Relaxed structures from a DFT study of Sn on Ga's site near the interface of amorphous Al2O3 on amorphous InGa3Zn2O8

They can include metastable forms and reference structures, such as a clean host or a free molecule. Learned potentials proposed many of the starting structures, and made any amorphous part.

A periodic cell (Al52Ga29In10O158SnZn20, charge -1), relaxed in r2SCAN:
270
Lattice="11 0 0 0 11 0 0 0 25.3497" pbc="T T T"
Ga 8.38 3.932 0.222
O 7.879 9.389 0.23
O 0.303 9.923 0.276
In 2.526 3.927 0.399
Zn 7.58 0.355 0.693
Zn 3.613 0.696 0.685
O 5.638 7.196 0.744
Ga 9.605 9.112 0.922
Ga 5.548 5.236 0.962
Ga 3.438 7.359 1.011
O 3.69 5.487 1.139
O 8.951 5.498 1.141
O 5.779 3.206 1.191
In 10.983 6.214 1.232
O 1.52 7.744 1.192
O 2.99 2.325 1.648
O 9.003 2.855 1.595
Zn 10.95 2.898 1.688
O 3.322 10.093 1.697
O 0.371 1.013 1.764
Zn 1.464 9.741 1.898
O 6.279 0.393 2.142
O 9.015 10.592 2.108
O 0.776 4.512 2.321
O 9.884 7.824 2.325
Ga 6.037 2.13 2.62
O 6.02 5.506 2.796
Zn 8.324 6.411 2.777
O 3.946 7.828 2.775
O 7.282 8.015 3.068
Ga 10.295 0.419 3.175
Zn 8.728 3.677 3.287
Ga 5.645 7.295 3.289
Ga 2.83 2.076 3.434
Ga 3.904 9.873 3.424
In 7.313 10.039 3.395
O 0.404 9.873 3.595
O 7.29 2.486 3.913
O 4.648 2.59 3.86
O 0.994 6.788 3.884
O 2.932 0.392 4.049
Zn 4.798 4.625 3.956
Ga 10.737 8.118 3.95
Ga 1.28 4.876 4.062
O 9.99 1.917 4.27
O 8.713 5.253 4.317
Zn 2.834 7.204 4.391
O 5.484 9.821 4.35
O 1.757 3.006 4.553
O 3.112 5.267 4.694
O 8.657 10.736 4.869
O 3.078 8.979 5.037
O 5.224 7.247 5.126
Zn 1.718 10.391 5.077
Ga 8.265 1.565 5.219
Ga 5.411 2.463 5.595
O 9.996 8.036 5.604
O 5.859 4.268 5.664
Zn 10.668 2.979 5.849
O 0.5 4.764 5.79
Ga 4.829 8.924 5.978
O 6.609 1.195 6.119
In 7.78 5.008 6.225
Zn 4.774 5.973 6.437
O 8.734 2.901 6.499
In 2.41 3.953 6.531
Zn 10.72 6.376 6.582
In 8.935 9.538 6.587
O 0.682 10.463 6.611
O 3.946 2.459 6.738
O 6.898 9.112 7.017
O 4.579 10.519 6.998
O 0.918 2.569 7.417
O 1.283 7.214 7.368
O 9.194 5.74 7.513
Ga 6.384 10.868 7.486
Zn 1.591 0.753 7.646
O 6.312 6.027 7.639
Ga 0.824 8.928 7.687
O 3.586 5.195 7.751
O 4.269 8.054 7.757
O 8.431 0.228 7.978
O 10.066 9.307 8.369
Ga 4.366 1.939 8.453
In 7.95 2.257 8.482
Ga 3.879 9.789 8.611
Zn 2.794 6.849 8.669
O 6.032 1.246 8.752
In 6.23 7.818 8.814
O 3.085 0.735 8.89
Ga 5.372 4.866 8.921
O 2.077 9.422 8.905
O 7.037 4.015 9.072
Ga 0.304 2.723 9.202
Zn 8.674 5.107 9.261
O 9.581 3.176 9.512
O 0.179 0.847 9.582
O 4.404 3.344 9.627
O 5.53 9.738 9.571
Ga 9.515 10.852 9.623
O 1.557 3.935 9.822
O 7.934 7.365 9.895
Sn 9.949 7.735 9.882
O 4.904 6.338 9.974
Zn 1.795 10.951 10.287
O 8.189 0.964 10.505
Zn 6.29 0.256 10.575
O 2.126 6.848 10.635
Ga 3.03 3.34 10.831
O 9.741 5.795 10.783
O 9.799 9.572 11.032
In 0.703 5.358 11.179
O 2.921 9.797 11.319
O 2.404 1.732 11.502
In 9.094 2.515 11.668
Zn 7.972 6.221 11.772
Ga 4.495 6.337 11.771
Ga 2.2 8.244 11.887
O 10.991 3.405 12.022
O 3.559 4.647 12.046
O 5.285 1.004 12.067
O 8.051 4.268 12.201
O 6.166 6.843 12.395
Zn 3.6 0.189 12.468
Ga 1.024 1.561 12.789
Ga 9.858 9.136 12.843
O 10.253 1.041 12.87
O 3.544 7.458 12.959
O 8.561 7.798 13.019
O 0.643 8.29 13.004
O 0.625 5.581 13.305
Ga 6.152 1.785 13.447
O 1.931 0.073 13.506
Ga 6.792 8.193 13.536
O 7.99 2.02 13.708
Al 0.056 3.993 13.721
O 5.933 3.579 13.817
Zn 4.074 4.096 13.777
O 6.614 9.992 13.789
Al 7.784 3.977 13.902
O 1.306 2.812 14.096
Al 0.706 7.017 14.271
O 9.734 9.989 14.472
Ga 9.445 0.899 14.623
O 9.543 3.971 14.62
O 7.507 5.535 14.825
Al 3.768 7.477 14.801
O 4.222 5.677 15.021
O 5.797 7.576 15.086
O 3.387 9.282 15.082
Al 2.02 10.458 15.125
O 5.509 1.28 15.161
O 2.115 6.769 15.248
Al 6.516 10.794 15.328
O 10.369 7.236 15.365
O 3.308 3.402 15.529
Al 5.888 5.754 15.641
Al 8.798 6.454 15.727
O 10.569 1.87 15.937
Al 1.494 2.485 15.86
Al 2.575 5.112 15.885
O 8.098 0.313 15.96
Al 9.987 8.957 15.961
O 0.721 9.627 16.049
O 2.329 0.924 16.053
O 0.88 4.259 16.128
O 8.3 8.172 16.099
Al 4.832 2.671 16.163
Al 9.882 3.544 16.414
O 5.844 4.104 16.531
O 5.778 9.768 16.526
Al 6.625 8.181 16.741
Al 4.106 9.348 16.716
O 9.049 5.16 16.95
O 8.157 2.848 16.962
O 4.12 7.638 17.01
O 6.734 6.351 17.196
Al 7.379 4.399 17.38
Al 8.056 1.19 17.496
O 2.716 5.305 17.627
O 4.395 1.928 17.67
O 2.977 10.178 17.667
O 1.641 2.514 17.814
Al 1.222 9.608 17.775
Al 2.778 1.005 17.924
O 10.276 9.098 18.113
O 10.394 3.446 18.235
Al 1.264 4.333 18.232
Al 2.967 6.975 18.158
O 1.498 7.944 18.24
O 6.622 0.603 18.342
O 9.452 0.803 18.514
O 6.944 8.529 18.466
O 0.985 0.183 18.602
Al 0.021 1.787 18.554
O 0.211 5.727 18.578
Al 7.347 6.829 18.937
Al 9.564 5.047 18.961
Al 10.848 7.425 18.955
O 7.606 4.766 19.101
O 9.089 6.856 19.101
Al 5.226 1.547 19.218
Al 6.478 10.054 19.38
Al 9.557 10.229 19.356
O 3.494 0.922 19.684
O 4.834 9.344 19.674
O 3.562 6.812 19.791
O 1.963 4.248 20.033
O 6.055 2.905 20.131
O 6.061 6.439 20.099
O 8.057 10.059 20.236
O 0.564 1.878 20.271
Al 1.087 0.136 20.487
Al 6.24 4.697 20.521
O 5.816 0.458 20.636
O 2.205 9.729 20.6
O 9.879 4.702 20.69
O 0.286 7.491 20.678
Al 5.008 7.823 20.657
Al 3.881 10.459 20.69
Al 3.024 5.481 20.791
O 10.538 10.312 20.788
Al 1.406 3.042 21.219
O 4.46 4.603 21.373
Al 6.663 1.816 21.481
Al 0.146 5.823 21.538
Al 1.832 8.139 21.537
O 6.351 8.561 21.651
O 1.907 6.243 21.922
O 3.693 8.205 21.901
Al 7.703 9.565 21.904
O 8.344 2.346 21.967
O 7.276 4.884 22.034
Al 8.954 4.205 22.141
O 2.782 2.447 22.237
O 1.114 0.385 22.288
O 0.528 3.986 22.392
O 4.014 10.929 22.495
Al 4.22 3.398 22.648
Al 10.727 10.175 22.603
O 9.196 9.063 22.734
O 5.717 2.47 22.838
O 9.893 6.042 22.783
O 7.204 0.101 22.861
Al 2.582 0.832 23.047
O 0.915 8.82 23.041
Al 6.665 5.78 23.446
O 5.089 6.393 23.448
Al 8.538 1.366 23.461
Al 4.309 7.919 23.497
Al 5.473 10.809 23.538
Al 9.342 7.479 23.557
O 10.039 0.49 23.882
O 9.331 3.775 23.932
Al 0.096 3.993 24.06
O 7.671 7.12 24.051
O 5.473 9.153 24.168
O 4.112 3.51 24.406
O 2.976 8.032 24.645
O 2.169 0.586 24.706
Al 5.769 2.619 24.76
O 6.708 4.59 24.823
Al 1.15 8.408 24.787
O 5.177 0.889 24.894
O 7.594 1.937 24.857
O 0.975 5.195 24.987
O 10.354 7.729 24.995
O 0.567 2.625 25.08
Al 6.673 8.204 25.083
Al 0.459 0.78 25.237

A periodic cell (Al52Ga29In10O158SnZn20, charge +1), relaxed in r2SCAN:
270
Lattice="11 0 0 0 11 0 0 0 25.3497" pbc="T T T"
Ga 8.339 3.979 0.272
O 7.786 9.369 0.259
O 0.231 9.933 0.287
In 2.463 3.965 0.419
Zn 3.53 0.796 0.562
Zn 7.268 0.247 0.676
O 5.563 7.248 0.78
Ga 5.492 5.298 0.973
Ga 3.393 7.404 1.016
Ga 9.529 9.13 0.951
O 5.745 3.142 1.242
O 3.638 5.521 1.158
O 8.889 5.551 1.188
O 1.469 7.771 1.207
In 10.926 6.24 1.261
O 3.327 10.107 1.462
O 2.943 2.332 1.649
O 8.942 2.897 1.637
O 0.309 1.019 1.721
Zn 10.872 2.9 1.66
Zn 1.487 9.769 1.854
O 8.849 10.59 2.165
O 5.97 0.187 2.325
O 0.748 4.482 2.288
O 9.805 7.858 2.392
Ga 5.954 2.04 2.644
O 5.932 5.548 2.814
O 3.874 7.962 2.803
Zn 8.252 6.376 2.858
Ga 4.244 10.114 3.024
Ga 10.227 0.41 3.091
Zn 8.63 3.652 3.344
O 7.204 7.946 3.295
Ga 2.79 2.006 3.417
Ga 5.523 7.305 3.421
O 0.395 9.903 3.526
In 7.276 9.957 3.584
O 0.956 6.753 3.835
O 3.01 0.253 3.905
O 7.251 2.331 3.891
O 4.59 2.504 3.895
Zn 4.731 4.533 3.866
Ga 10.782 8.149 3.943
Ga 1.224 4.829 4.021
O 9.947 1.839 4.242
Zn 2.805 7.145 4.321
O 8.608 5.202 4.389
O 5.307 9.647 4.448
O 3.031 5.134 4.525
O 1.668 2.826 4.571
Zn 1.677 10.505 4.951
O 8.65 10.632 4.974
Ga 8.28 1.481 5.221
O 4.82 7.181 5.19
Ga 5.409 2.424 5.618
O 5.807 4.232 5.593
O 2.53 8.709 5.611
O 0.449 4.708 5.732
Zn 10.659 2.884 5.814
O 10.436 8.159 5.765
O 6.589 1.099 6.081
Ga 4.414 8.823 6.052
In 7.694 4.874 6.346
O 8.752 2.851 6.434
In 2.357 3.758 6.442
Zn 4.66 5.721 6.45
Zn 10.69 6.281 6.549
O 0.626 10.493 6.533
O 4.001 2.394 6.812
In 9.202 9.625 6.751
Ga 1.291 8.772 7.029
O 4.472 10.391 7.062
O 7.142 9.199 7.263
O 0.901 2.5 7.446
O 9.099 5.874 7.424
Ga 6.244 10.795 7.377
O 3.201 5.215 7.532
O 6.138 6.093 7.594
Zn 1.477 0.616 7.826
O 9.021 0.399 7.947
O 0.934 7.17 7.931
O 4.121 8.067 7.947
Ga 4.485 1.97 8.546
In 8.123 2.164 8.463
O 7.137 3.921 8.498
O 6.144 1.124 8.726
O 9.832 9.115 8.688
Zn 2.954 6.627 8.789
In 6.258 7.849 8.753
O 1.817 9.487 8.756
Ga 3.802 9.766 8.852
O 3.186 0.701 8.957
Ga 0.357 2.831 9.206
Ga 5.847 5.045 9.205
Zn 8.836 5.278 9.209
O 9.637 3.335 9.58
O 0.283 0.971 9.671
O 4.585 3.43 9.664
Sn 0.147 8.023 9.678
O 5.55 9.635 9.687
Ga 9.718 10.798 9.66
O 1.599 4.039 9.894
O 7.257 6.303 9.91
O 4.557 6.25 10.009
Zn 1.858 0.142 10.415
O 10.119 6.41 10.359
O 8.348 0.846 10.526
Zn 6.418 0.176 10.559
O 1.746 7.19 10.686
Ga 3.144 3.456 10.815
O 10.581 9.578 11.05
O 3.036 9.819 11.155
In 0.602 5.315 11.308
O 2.523 1.821 11.508
In 9.213 2.5 11.688
Zn 8.009 6.347 11.723
Ga 4.552 6.369 11.848
O 5.406 1.036 11.995
O 8.328 4.434 12.125
O 3.533 4.727 12.111
Ga 2.257 8.435 12.068
O 0.037 3.457 12.15
Zn 3.738 0.232 12.406
O 6.186 6.915 12.435
O 10.358 1 12.843
Ga 1.116 1.565 12.769
O 8.583 7.988 12.782
Ga 10.035 9.175 12.814
O 3.572 7.516 12.973
O 0.765 8.373 13.198
O 2.061 0.021 13.412
Ga 6.238 1.853 13.384
O 0.599 5.646 13.362
Ga 6.845 8.278 13.529
O 8.081 2.065 13.589
O 6.058 3.677 13.619
Zn 4.168 4.093 13.784
Al 7.899 4.094 13.802
O 6.603 10.061 13.76
Al 0.2 4.032 13.956
O 1.427 2.747 14.074
Al 0.742 7.043 14.383
O 9.744 10.007 14.445
Ga 9.491 0.912 14.597
O 9.556 3.952 14.634
O 7.581 5.628 14.758
Al 3.822 7.504 14.839
O 4.279 5.702 14.991
O 5.564 1.372 15.096
O 5.829 7.627 15.074
O 3.426 9.297 15.088
Al 2.065 10.465 15.084
O 2.179 6.79 15.293
Al 6.517 10.849 15.303
O 10.369 7.265 15.423
O 3.374 3.425 15.52
Al 5.957 5.793 15.58
Al 1.553 2.492 15.839
O 0.904 4.297 15.84
Al 8.79 6.501 15.805
O 8.105 0.367 15.919
O 10.599 1.881 15.925
Al 2.622 5.116 15.863
O 2.371 0.927 16.023
Al 10 9.005 15.967
O 0.749 9.663 16.015
O 8.299 8.243 16.069
Al 4.871 2.689 16.169
Al 9.832 3.519 16.411
O 5.9 4.128 16.447
O 5.789 9.82 16.508
Al 6.633 8.227 16.726
Al 4.127 9.371 16.733
O 8.156 2.849 16.997
O 9.051 5.151 16.954
O 4.146 7.651 17.009
O 6.793 6.377 17.146
Al 7.38 4.406 17.385
Al 8.05 1.185 17.492
O 2.685 5.293 17.611
O 4.423 1.948 17.663
Al 1.239 9.632 17.745
O 2.992 10.197 17.671
O 1.665 2.57 17.755
Al 2.796 1.023 17.911
Al 2.963 6.976 18.138
O 10.279 9.125 18.067
O 10.435 3.469 18.194
O 1.5 7.962 18.208
O 6.622 0.61 18.346
Al 1.298 4.337 18.345
O 9.457 0.804 18.487
Al 0.024 1.793 18.505
O 6.927 8.542 18.457
O 1.004 0.217 18.561
O 0.225 5.734 18.58
Al 9.563 5.07 18.942
Al 7.34 6.842 18.928
Al 10.856 7.445 18.926
O 9.092 6.88 19.045
O 7.589 4.795 19.096
Al 5.232 1.566 19.226
Al 9.537 10.229 19.332
Al 6.463 10.063 19.384
O 3.495 0.954 19.67
O 4.814 9.361 19.666
O 3.542 6.802 19.778
O 6.044 2.927 20.149
O 1.962 4.249 20.075
O 6.045 6.455 20.087
O 0.558 1.904 20.223
O 8.044 10.065 20.228
Al 1.063 0.154 20.455
Al 6.223 4.717 20.536
O 5.803 0.474 20.644
Al 4.984 7.837 20.644
O 2.193 9.756 20.595
O 9.846 4.732 20.674
O 0.269 7.518 20.654
Al 3.867 10.489 20.674
Al 3.012 5.503 20.827
O 10.526 10.307 20.752
Al 1.352 3.044 21.246
O 4.446 4.625 21.417
Al 6.643 1.837 21.504
Al 0.102 5.861 21.525
Al 1.8 8.163 21.533
O 6.323 8.577 21.638
O 1.86 6.253 21.929
O 3.661 8.188 21.89
Al 7.678 9.573 21.895
O 8.319 2.359 22.013
O 7.252 4.89 22.052
O 1.059 0.42 22.247
O 2.743 2.474 22.249
Al 8.946 4.223 22.156
O 0.432 3.974 22.397
O 3.978 10.953 22.491
Al 10.69 10.189 22.576
Al 4.189 3.404 22.682
O 9.163 9.071 22.731
O 9.858 6.067 22.775
O 7.172 0.098 22.868
O 5.683 2.467 22.872
Al 2.527 0.845 23.008
O 0.874 8.842 23.037
Al 8.489 1.355 23.498
Al 6.627 5.765 23.465
O 5.055 6.394 23.51
Al 4.245 7.908 23.498
Al 5.44 10.8 23.515
Al 9.296 7.491 23.565
O 10.008 0.493 23.867
O 9.267 3.836 23.979
Al 0.038 4.023 24.077
O 7.629 7.109 24.064
O 5.415 9.147 24.147
O 4.068 3.47 24.451
O 2.906 8.019 24.636
O 2.088 0.599 24.655
Al 5.758 2.618 24.794
Al 1.085 8.417 24.787
O 5.227 0.839 24.943
O 7.558 1.899 24.914
O 6.642 4.59 24.88
O 0.917 5.229 24.999
O 10.287 7.742 25.021
O 0.517 2.645 25.076
Al 6.6 8.187 25.061
Al 0.384 0.791 25.2

A periodic cell (Al52Ga29In10O158SnZn20, net moment 1 μB), relaxed in r2SCAN:
270
Lattice="11 0 0 0 11 0 0 0 25.3497" pbc="T T T"
O 7.8 9.371 0.24
Ga 8.343 4.01 0.268
O 0.234 9.932 0.277
In 2.457 3.966 0.428
Zn 3.522 0.794 0.567
Zn 7.345 0.262 0.719
O 5.552 7.242 0.743
Ga 9.536 9.126 0.946
Ga 5.487 5.291 0.974
Ga 3.403 7.41 1.007
O 3.635 5.526 1.149
O 5.736 3.152 1.233
O 8.899 5.572 1.176
O 1.477 7.777 1.193
In 10.944 6.243 1.277
O 3.329 10.094 1.447
O 2.939 2.329 1.645
O 8.934 2.912 1.619
O 0.296 1.011 1.719
Zn 10.863 2.89 1.668
Zn 1.486 9.772 1.855
O 8.848 10.601 2.146
O 5.975 0.192 2.314
O 0.764 4.467 2.273
O 9.81 7.866 2.385
Ga 5.952 2.045 2.636
O 5.935 5.556 2.806
O 3.88 7.96 2.794
Zn 8.257 6.387 2.856
Ga 4.247 10.11 3.011
Ga 10.221 0.405 3.108
Zn 8.643 3.656 3.344
O 7.2 7.961 3.252
Ga 2.794 2.007 3.417
Ga 5.528 7.311 3.429
O 0.397 9.901 3.522
In 7.274 9.966 3.6
O 0.954 6.742 3.786
O 3.009 0.248 3.887
O 7.256 2.345 3.871
O 4.591 2.508 3.889
Zn 4.739 4.542 3.873
Ga 10.786 8.143 3.945
Ga 1.23 4.819 4.014
O 9.948 1.877 4.215
Zn 2.801 7.143 4.312
O 8.613 5.215 4.38
O 5.306 9.638 4.438
O 3.032 5.143 4.513
O 1.673 2.831 4.565
O 8.695 10.653 4.94
Zn 1.686 10.5 4.952
Ga 8.282 1.497 5.206
O 4.831 7.175 5.186
Ga 5.411 2.427 5.615
O 5.813 4.234 5.587
O 2.532 8.701 5.603
O 0.453 4.713 5.725
Zn 10.659 2.888 5.819
O 10.451 8.148 5.763
O 6.59 1.087 6.043
Ga 4.418 8.817 6.053
In 7.701 4.885 6.346
O 8.749 2.858 6.425
In 2.356 3.758 6.449
Zn 4.667 5.721 6.455
O 0.622 10.489 6.527
Zn 10.702 6.281 6.56
In 9.224 9.641 6.742
O 4.005 2.399 6.808
Ga 1.297 8.77 7.033
O 4.476 10.4 7.045
O 7.152 9.207 7.23
O 0.896 2.496 7.441
O 9.11 5.875 7.431
Ga 6.251 10.801 7.36
O 3.205 5.22 7.532
O 6.151 6.099 7.59
Zn 1.484 0.611 7.824
O 9.027 0.407 7.948
O 0.943 7.17 7.946
O 4.139 8.067 7.928
Ga 4.492 1.98 8.545
In 8.129 2.171 8.464
O 7.143 3.93 8.496
O 6.152 1.131 8.707
In 6.285 7.863 8.738
O 9.829 9.116 8.691
O 1.848 9.502 8.74
Zn 2.957 6.639 8.785
Ga 3.816 9.775 8.827
O 3.197 0.715 8.962
Ga 0.359 2.824 9.204
Ga 5.853 5.056 9.207
Zn 8.838 5.271 9.212
O 9.64 3.337 9.588
O 0.283 0.968 9.681
O 4.599 3.436 9.671
Sn 0.126 8.009 9.693
O 5.552 9.642 9.676
Ga 9.712 10.798 9.666
O 1.604 4.03 9.894
O 7.259 6.308 9.914
O 4.553 6.257 10.007
Zn 1.867 0.136 10.406
O 10.105 6.397 10.388
Zn 6.418 0.181 10.549
O 8.342 0.851 10.534
O 1.742 7.188 10.7
Ga 3.151 3.453 10.813
O 10.562 9.575 11.065
O 3.031 9.821 11.177
In 0.618 5.309 11.309
O 2.528 1.822 11.523
In 9.207 2.501 11.685
Zn 8.017 6.342 11.722
Ga 4.546 6.375 11.842
O 5.409 1.034 12.001
O 8.319 4.428 12.142
O 3.529 4.73 12.114
Ga 2.248 8.435 12.073
O 0.034 3.455 12.159
Zn 3.732 0.238 12.405
O 6.183 6.905 12.444
Ga 1.112 1.566 12.77
O 8.584 7.971 12.811
Ga 10.028 9.171 12.822
O 10.351 1.006 12.862
O 3.568 7.514 12.983
O 0.763 8.376 13.218
O 2.055 0.029 13.427
Ga 6.236 1.849 13.389
O 0.602 5.641 13.375
Ga 6.84 8.27 13.529
O 8.076 2.067 13.614
O 6.051 3.671 13.647
Zn 4.16 4.092 13.781
Al 7.894 4.083 13.815
O 6.601 10.052 13.773
Al 0.192 4.028 13.951
O 1.414 2.744 14.087
Al 0.742 7.04 14.39
O 9.737 10.004 14.457
Ga 9.488 0.911 14.604
O 9.556 3.954 14.648
O 7.576 5.616 14.775
Al 3.818 7.5 14.838
O 4.273 5.697 15.002
O 5.561 1.365 15.106
O 5.825 7.62 15.084
O 3.42 9.292 15.101
Al 2.06 10.463 15.088
O 2.177 6.788 15.307
Al 6.515 10.844 15.311
O 10.371 7.26 15.435
O 3.368 3.42 15.526
Al 5.951 5.786 15.588
Al 1.547 2.488 15.847
Al 8.792 6.495 15.805
O 8.102 0.362 15.93
O 10.596 1.878 15.948
O 0.901 4.292 15.867
Al 2.62 5.112 15.869
O 2.366 0.923 16.035
Al 9.996 9.001 15.97
O 0.744 9.661 16.025
O 8.297 8.233 16.082
Al 4.867 2.685 16.17
Al 9.835 3.52 16.419
O 5.892 4.124 16.462
O 5.786 9.815 16.517
Al 6.628 8.22 16.731
Al 4.124 9.367 16.741
O 8.155 2.85 17.004
O 9.049 5.152 16.965
O 4.148 7.649 17.024
O 6.784 6.371 17.158
Al 7.377 4.407 17.39
Al 8.047 1.185 17.497
O 2.686 5.29 17.618
O 4.419 1.944 17.666
O 2.99 10.193 17.68
O 1.664 2.566 17.765
Al 1.238 9.63 17.751
Al 2.793 1.02 17.914
Al 2.959 6.973 18.141
O 10.276 9.122 18.077
O 10.433 3.469 18.203
O 1.497 7.959 18.213
O 6.619 0.607 18.35
Al 1.29 4.337 18.338
O 9.454 0.805 18.493
Al 0.021 1.792 18.503
O 6.926 8.538 18.463
O 0.998 0.214 18.564
O 0.219 5.736 18.578
Al 9.56 5.069 18.946
Al 7.336 6.838 18.933
Al 10.851 7.443 18.93
O 7.588 4.79 19.102
O 9.087 6.878 19.057
Al 5.228 1.561 19.227
Al 9.535 10.23 19.335
Al 6.46 10.058 19.389
O 3.49 0.951 19.673
O 4.808 9.358 19.661
O 3.537 6.801 19.782
O 6.045 2.919 20.147
O 1.952 4.251 20.075
O 6.037 6.447 20.085
O 0.553 1.903 20.224
O 8.043 10.071 20.228
Al 1.06 0.154 20.456
Al 6.219 4.71 20.535
O 5.797 0.468 20.643
Al 4.981 7.833 20.64
O 2.186 9.753 20.589
O 9.848 4.726 20.676
O 0.269 7.513 20.657
Al 3.861 10.482 20.676
Al 3.008 5.499 20.826
O 10.524 10.308 20.755
Al 1.349 3.043 21.246
O 4.44 4.613 21.403
Al 6.641 1.828 21.506
Al 0.104 5.855 21.53
Al 1.799 8.163 21.532
O 6.328 8.576 21.618
O 1.863 6.253 21.931
O 3.661 8.201 21.884
Al 7.676 9.575 21.894
O 8.316 2.356 22.011
O 7.25 4.888 22.046
O 1.06 0.421 22.245
O 2.741 2.474 22.246
Al 8.941 4.222 22.155
O 0.436 3.978 22.399
O 3.974 10.952 22.487
Al 10.689 10.19 22.578
Al 4.186 3.406 22.681
O 9.161 9.071 22.727
O 9.853 6.069 22.769
O 7.165 0.101 22.857
O 5.682 2.471 22.866
Al 2.527 0.847 23.01
O 0.874 8.844 23.031
Al 8.484 1.353 23.499
Al 6.625 5.768 23.458
O 5.051 6.39 23.461
Al 4.249 7.908 23.49
Al 5.435 10.807 23.52
Al 9.296 7.491 23.566
O 10.003 0.492 23.861
O 9.264 3.837 23.973
Al 0.036 4.02 24.08
O 7.625 7.113 24.053
O 5.422 9.147 24.133
O 4.065 3.482 24.446
O 2.909 8.017 24.621
O 2.082 0.6 24.652
Al 5.751 2.613 24.794
Al 1.088 8.416 24.783
O 5.196 0.853 24.926
O 7.548 1.884 24.911
O 6.644 4.597 24.871
O 0.914 5.23 24.995
O 10.295 7.739 25.013
O 0.508 2.64 25.073
Al 6.606 8.196 25.058
Al 0.381 0.789 25.204
